First-principles data

Zn3MnS4 [P3m1] was studied in HSEsol, where its mass per unit volume equals 3.96 g/cm^3 and its energy above the convex hull of competing phases equals 9 meV atom⁻¹.

Within DFT (r2SCAN), GaCr$_2$C MAX phase (NSP calculation) is found to have a mass per unit volume of 7.08 g/cm^3, an energy of cohesion of 4.37 eV atom⁻¹ and a total DOS at the Fermi energy of 0.693 per eV per atom. When GaCr2C (P63/mmc) is measured, the density is 6.81 g/cm³ (theoretical density from lattice parameters).